Calculated properties

Formula, Symmetry, Case, Method, Remark, Result
CH₂C(O)CCHC* → CHC(O)CCHC* + H* on Ir(100), -, -, harmonic transition-state theory on r²SCAN+rVV10//rev-vdW-DF2, the same calculation in rev-vdW-DF2 missed its lab check on barriers, log10 of the rate constant of the forward reaction in s⁻¹ at 200 °C 10.8; log10 of the rate constant of the forward reaction in s⁻¹ at 300 °C 11.4; log10 of the rate constant of the forward reaction in s⁻¹ at 400 °C 11.7; log10 of the backward rate constant in site⁻¹ s⁻¹ at 300 °C and unit coverages 5.9
"cation–anion codoped Pca2₁ ZrO₂ (Sc on 3.12% of cation sites, H on 1.56% of anion sites)", -, "all stresses relaxed to zero, one SQS model Zr₃₁ScO₆₃H, homogeneous (not domain-wall) switching with polar and spacer layers swapped", r²SCAN+rVV10, the band's highest image may be no saddle; another path to the same state is lower, volume per cation at the transition state 36.71 Å^3; calculated band gap (at the transition state) 4.86 eV
4H-silicon carbide, P6₃mc, "Ti_{Si}–Be_{Si} complex, at the h site of Si and the k site of Si, spin moment 2 μB in charge state 0 and 1 μB in charge state -1", hybrid DFT (HSE06), the spin is unsure; such energies were too low in their lab check, "vertical PL energy, conduction band electron captured by the defect at q = 0 2.21 eV; vertical electron photoionization energy of the defect in charge state -1 3.06 eV; vertical emission energy for radiative hole capture at charge state -1 0.08 eV; vertical photoionisation energy for hole release from charge state 0 0.93 eV"
gaseous CoCl2Br, -, name: bromodichlorocobalt, G0W0@ωB97X-D3(BJ)//ωB97X-D3(BJ), not checked against measurements, "negative of the energy of occupied level 1 relative to vacuum, counted from the highest, degenerate levels grouped 10.9 eV; negative of the energy of occupied level 2 relative to vacuum, counted from the highest, degenerate levels grouped 11.2 eV; negative of the energy of occupied level 3 relative to vacuum, counted from the highest, degenerate levels grouped 11.4 eV; negative of the energy of occupied level 4 relative to vacuum, counted from the highest, degenerate levels grouped 11.5 eV; negative of the energy of occupied level 5 relative to vacuum, counted from the highest, degenerate levels grouped 12.0 eV; negative of the energy of occupied level 6 relative to vacuum, counted from the highest, degenerate levels grouped 12.2 eV"
gaseous Co(O)H, -, name: hydridooxocobalt, G0W0@ωB97X-D3(BJ)//ωB97X-D3(BJ), not checked against measurements, "negative of the energy of occupied level 1 relative to vacuum, counted from the highest, degenerate levels grouped 10.9 eV; negative of the energy of occupied level 2 relative to vacuum, counted from the highest, degenerate levels grouped 11.2 eV; negative of the energy of occupied level 3 relative to vacuum, counted from the highest, degenerate levels grouped 11.9 eV; negative of the energy of occupied level 4 relative to vacuum, counted from the highest, degenerate levels grouped 12.1 eV; negative of the energy of occupied level 5 relative to vacuum, counted from the highest, degenerate levels grouped 12.3 eV; negative of the energy of occupied level 6 relative to vacuum, counted from the highest, degenerate levels grouped 13.6 eV"
Al3Sc, Pm-3m, "free-standing 2.15 nm diameter [111] nanowire, 151 atoms per repeat, as Al113Sc38", RPBE on rescaled r²SCAN geometries, this method missed its lab check on elements' work functions, work function Φ 3.68 eV
HZO, Pc, "W_{Hf}–Al_{Zr} complex, polar orthorhombic phase, Hf and Zr in alternate (001) planes, charge 0, spin 1/2, about C1 symmetry, nucleus: Zr with 7 O at 2.03 to 2.31 Å, 3.45 Å from the atom with the most spin", hybrid DFT (HSE06), hardly checked against measurements for such a metal; the isotropic part lacks core polarization, anisotropic component (A∥ − A_iso)/2 of the ⁹¹Zr hyperfine tensor -0.55 MHz
bare (111)-oriented aluminum surface, -, "ordered monolayer of the carboxylic acid C7H6O2 (R-COOH → RCOO* + ½ H2, R = phenyl), grafting density 3.63 molecules/nm², 1 per simulation cell", rev-vdW-DF2, not checked against measurements; a thicker slab binds a little more weakly, "per-molecule reaction energy ΔEr (from the uncoated surface and gaseous reactant, ΔEr < 0 favorable) -2.08 eV; reaction energy per unit area relative to the uncoated surface and gas-phase molecules (negative = favorable) -7.5 eV/nm²"
reaction Hf(CH3O)(MeCp)2(CH3)* → Hf(MeCp)2(CH3)* + CH3O* on Hf/N-terminated HfN(100), -, -, RPBE//rev-vdW-DF2, -, ETS − E(gas-phase reactant) 1.39 eV
aqueous cleavage of the Si-O bond of Si(CH₂NH₂)(OH)₂-OSiH₃ (a cluster model of a low-k film or a silane's monolayer) by H₃PO₄, -, "microsolvated by 3 extra waters, 1 mol/L etchant, associative route", ωB97M-V/C-PCM//B3LYP-D4, this method missed its lab check; the change with temperature is unreliable, log10(k_Eyring/s⁻¹) per bond at 80 °C with 1 mol/L etchant 5.1; log10(k_Eyring/s⁻¹) per bond at 160 °C with 1 mol/L etchant 6.4
single V adatom on the Mo(100) surface, -, -, transition-state theory on RPBE with PBEsol's prefactor, the same calculation in r2SCAN+rVV10 missed its lab check on barriers, single-path hopping rate in the most favourable direction at 25 °C 0.00075 s⁻¹; single-path hopping rate in the most favourable direction at 100 °C 1.1 s⁻¹; single-path hopping rate in the most favourable direction at 250 °C 4700 s⁻¹; single-path hopping rate in the most favourable direction at 400 °C 470000 s⁻¹
amorphous oxide with a metal composition of In:Ga:Zn = 3:2:1, -, "O atom (bonded to 2 In and 1 Ga; 3.06 Å from the defect) at an O vacancy (charge 0; the missing O was bonded to 4 In; nearest metals In at 1.7 Å, In at 2.1 Å, In at 2.1 Å, In at 2.3 Å and Ga at 3.3 Å)", HSE06 on r²SCAN geometries, such values missed their lab check; a learned potential made the glass, ¹⁷O quadrupolar coupling constant C_Q 5.14 MHz
non-crystalline Ga-Zn oxide of metal composition Ga:Zn = 5:1, -, "Ga atom (bonded to 4 O; 2.86 Å from the defect) at interstitial H (charge -1; as H on metal; nearest metals Ga at 1.5 Å, Ga at 2.5 Å, Ga at 2.8 Å, Ga at 2.9 Å and Ga at 2.9 Å)", HSE06 on r²SCAN geometries, such values missed their lab check; a learned potential made the glass; usually not the lowest form at this charge; includes a lasting rearrangement of the glass, ⁷¹Ga quadrupolar coupling constant C_Q 12.4 MHz
the aqueous cleavage of the Si-O bond of Si(OH)F2-OH by HF2⁻, -, "3 further explicit waters, etchant at 1 mol/L, associative path", ωB97M-V/SMD//B3LYP-D4, this method missed its lab check, electronic energy of TS3 (Si-O bond cleavage) relative to the separated reactants -41.8 kJ/mol; ΔE_elec of the product complex vs. separated reactants -96.6 kJ/mol
atomic H adsorbed on Si-terminated CoSi2(111) precovered with 3.4 (EtCp) per nm², -, 1.49 nm² surface supercell, rev-vdW-DF2, this method missed its lab check on clean surfaces; the layer has a lower arrangement that the search missed, formation energy E_f with respect to gaseous H₂ -0.51 eV
amorphous oxide with a metal composition of In:Ga:Zn = 3:1:1, -, O atom (of those within 4 Å) whose 1s level changes most at interstitial H (charge -1), r²SCAN ΔSCF, "not checked against measurements; a learned potential made the glass; without the cell's charged background, about 0.2 eV higher per unit of positive charge; some sites aren't minima in HSE06; some sites include a lasting rearrangement of the glass; most sites probably have a lower form", "average O 1s binding energy shift of the 5 O atoms coordinated by 4 In, with respect to the O average in the defect-free film -0.60 eV; O 1s core-level binding energy shift relative to the O average in the defect-free film, averaged over the 3 sites bonded to 1 In and 2 Ga 0.01 eV; site-averaged O 1s CLS in 1 In + 1 Ga + 1 Zn coordination (3 sites, site BE minus mean O BE in the defect-free film) -0.31 eV"
interstitial H near the interface of Al2O3 on In-terminated InP(001), -, "1.7 Å into the InP from interface 2, the lower cation-terminated (001) face of InP against Al2O3, bonded to 1 P at charge +1, bonded to 1 P at charge -1", TASK, one site in one model; a metastable level in HSE06; its depth differs with its charge; the same calculation in HSE06 missed its lab check, "ε(0/-1) − E_VBM, InP 1.25 eV"
"GaN(10-10), with one OH on each top Ga and one H on each top N", -, "band of the torsion of OH bonded to Ga (5 modes per cell), 1.0 nm² cell", rev-vdW-DF2, not checked against measurements, out-of-plane IR intensity per cell 0.0 km/mol
the product complex of the gas-phase ligand exchange Rh(C2H4)2(acac) + GeH4 → RhH(C2H4)2 + GeH3OC(CH3)(CHC(CH3)(O)), -, singlet; acac: acetylacetonate, ωB97X-D3(BJ), -, r_Rh–O (bond cleaved in the reaction) 3.35 Å; Mayer bond index of the Rh-O bond that the reaction cleaves 0.02; r_Ge–H (bond cleaved in the reaction) 3.03 Å; Mayer bond index of the Ge-H bond that the reaction cleaves 0.00; separation of the rhodium and hydrogen atoms between which the reaction forms a bond 1.49 Å; Mayer bond order of the Rh–H bond formed in the reaction 0.95
"Ru(CO)₄* on H-precovered Ru(0001), 9.8 H nm⁻²", -, 1.02 nm² surface supercell, optB88-vdW//rev-vdW-DF2, the same calculation in rev-vdW-DF2 missed its lab check on clean surfaces; a ligand is bound by another atom than usual; it may split as it lands; an adsorbed state may be short-lived, change in adsorption energy relative to the clean surface (positive = weaker binding) 0.48 eV
wurtzite aluminum nitride, P6₃mc, "Sc_{Al}–Mg_{Al} complex, charge 0, spin 1/2, about Cs symmetry, nucleus: N with 3 Al at 1.90 to 1.91 Å and 1 Mg at 2.21 Å, with the most spin", r²SCAN on HSE06 geometries, -, ¹⁴N nuclear quadrupole coupling constant 4.11 MHz; site spin magnetisation (Voronoi-cell integration) 0.538 electrons
vacant O site in amorphous In–Ga oxide (In:Ga = 2:1), -, mean value over the sites, DD-PBE0 + transition-state theory with r²SCAN prefactors, "a learned potential made the glass; not checked against measurements; leaves out hops that are too fast for the theory, which lowers the mean", "log10 of the vacancy hop rate (s⁻¹), lowest-barrier hop, charge state +2, 100 °C 5.0"
hafnium oxide, Pca2₁, "Sc_{Hf}–Mg_{Hf} complex, charge 0, spin 1/2, about C1 symmetry, nucleus: Hf with 7 O at 2.03 to 2.26 Å, 4.61 Å from the atom with the most spin", hybrid DFT (HSE06), "a lower, rearranged state exists; the electron may be partly the host's own; the isotropic part lacks core polarization", ¹⁷⁷Hf isotropic hyperfine parameter a_iso 4.21 MHz; ¹⁷⁷Hf anisotropic hyperfine parameter b (A∥ = a + 2b) 1.37 MHz
reaction SiBrCl₃* → SiCl₃* + Br* on Si-terminated ZrSi₂(021) (axes c < a < b), -, -, optB88-vdW//rev-vdW-DF2, the same calculation in rev-vdW-DF2 missed its lab check; DFT didn't follow the whole path, activation energy from the adsorbed reactant 0.25 eV; ETS − E(gas-phase reactant) -0.26 eV